Computed values

formula  symmetry  system  theory  remark  result
ordered Ge$_{0.6}$Si$_{0.4}$  I$\bar{4}$m2, tetragonal  neutral Ge vacancy (V$_{\mathrm{Ge}}$) (site 4 of 4), 30 atoms/cell  HSE06  -  calculated E$_{LUMO}$ − E$_{HOMO}$ 0.000 eV
Au$_2$BaO$_2$  I4$_1$/amd, tetragonal  -  TM  -  calculated largest spacing between adjacent energy levels near the Fermi level 1.579 eV; calculated E$_{LUMO}$ − E$_{HOMO}$ 1.579 eV
Ti5Si  R32  (10-10) surface, 5.7 Å film  HSE06  -  electronic density of states near the Fermi level (within about 0.2 eV) 0.612 states/eV per atom
Ni$_3$Fe$_7$  -  (100) thin film, ~13 Å thick ({110} of the parent cubic lattice)  r2SCAN  -  electronic density of states near the Fermi level (within about 0.2 eV) 0.777 states/eV per atom; DOS spin polarization near E$_F$ -65.61 %; largest local spin magnetic moment μ$_{spin}$ 3.259 μB
GaZn$_2$Hf$_2$  Cmmm, orthorhombic  -  SCAN+rVV10  doubtful: it includes the strain energy of another functional's geometry  E$_{form}$ -0.38 eV per atom
Zn$_2$Au$_2$CaSr  P$\bar{3}$m1, trigonal  (11$\bar{2}$0) face, d$_{slab}$ = 4.5 Å  BEEF-vdW  -  WF 3.37 eV
Co$_3$Fe$_2$  P$\bar{6}$m2, hexagonal  Ru incorporated on the Fe sublattice (Ru$_{\mathrm{Fe}}$) (site 1 of 2), 6.25% Ru-doped  PBEsol  doubtful  electronic density of states near the Fermi level (within about 0.4 eV) 1.246 states/eV per atom; DOS spin polarization near E$_F$ -13.18 %; total spin magnetic moment of the cell 23.52 μB; largest local spin magnetic moment μ$_{spin}$ 1.610 μB
Sn$_4$CuAu$_3$  P$\bar{3}$m1, trigonal  neutral Au vacancy (V$_{\mathrm{Au}}$) (site 2 of 4), 48 atoms/cell  SOGGA11  -  electronic density of states near the Fermi level (within about 0.4 eV) 0.356 states/eV per atom
ordered Sn$_{0.5}$Ge$_{0.5}$Te  Fdd2, orthorhombic  -  OFR2  -  calculated smallest direct gap 0.461 eV
CuAgYLa  P4mm, tetragonal  -  SevenNet-l3i5 (machine-learned potential)  without LO-TO splitting  top zone-centre optical mode 140 cm-1
ZnKSb  P$\bar{6}$m2, hexagonal  In incorporated on the Zn sublattice (In$_{\mathrm{Zn}}$), sublattice concentration 1/8  PBEsol  -  energy of substitution 0.70 eV
Ir$_3$MoZr$_4$  I4/mmm, tetragonal  neutral Zr vacancy (V$_{\mathrm{Zr}}$), 32 atoms/cell  HSE12s  -  electronic density of states near the Fermi level (within about 0.4 eV) 0.326 states/eV per atom
Al$_6$Au$_3$Sr$_2$  P$\bar{6}$2m, hexagonal  (10$\bar{1}$0) face, d$_{slab}$ = 20.6 Å  vdW-DF2  -  electronic density of states near the Fermi level (within about 0.2 eV) 0.472 states/eV per atom
In2Al2BAs5  R3m  (11-20) surface, 8.0 Å film  HSE06  -  E$_{vac}$ − E$_{CBM}$ 3.83 eV
ordered Ga$_{0.625}$Al$_{0.375}$Sb  Amm2, orthorhombic  Si incorporated on the Al sublattice (Si$_{\mathrm{Al}}$) (site 2 of 2), sublattice concentration 1/6  HSE06  -  calculated largest spacing between adjacent energy levels near the Fermi level 0.680 eV; calculated E$_{LUMO}$ − E$_{HOMO}$ 0.000 eV
ZnSr$_4$  I4/m, tetragonal  (1 0 1) face, d$_{slab}$ = 14.9 Å  PBEsol  -  calculated band gap E$_g$ 0.00 eV
ScSbS$_3$  P2$_1$/m, monoclinic  -  BEEF-vdW  -  E$_{form}$ -1.14 eV per atom
ordered GeSe$_{0.5}$Te$_{0.5}$  R3m, rhombohedral  neutral Te vacancy (V$_{\mathrm{Te}}$), 28 atoms/cell  rev-vdW-DF2  -  calculated E$_{LUMO}$ − E$_{HOMO}$ 0.118 eV
SnSr$_2$O$_4$  Cmce, orthorhombic  Rh incorporated on the Sn sublattice (Rh$_{\mathrm{Sn}}$), sublattice concentration 1/4  PBEsol  -  energy of substitution 3.19 eV
AgTa$_8$  I4/mmm, tetragonal  In incorporated on the Ag sublattice (In$_{\mathrm{Ag}}$), sublattice concentration 1/5  HSE06  -  electronic density of states near the Fermi level (within about 0.4 eV) 0.690 states/eV per atom
AgP$_3$O$_8$  C2/m, monoclinic  Cd incorporated on the Ag sublattice (Cd$_{\mathrm{Ag}}$), sublattice concentration 1/4  r2SCAN  -  energy of substitution 0.34 eV
6R-TaS$_2$  R3m, rhombohedral  Ge incorporated on the S sublattice (Ge$_{\mathrm{S}}$) (site 3 of 4), sublattice concentration 1/16  rVV10  -  energy of substitution 3.24 eV
RhGe$_4$  P3$_1$21, trigonal  In incorporated on the Ge sublattice (In$_{\mathrm{Ge}}$) (site 1 of 3), sublattice concentration 1/24  r2SCAN  -  energy of substitution 0.06 eV
Nb$_2$TaSi$_2$  P4/mbm, tetragonal  -  rSCAN  -  electronic density of states near the Fermi level (within about 0.4 eV) 0.521 states/eV per atom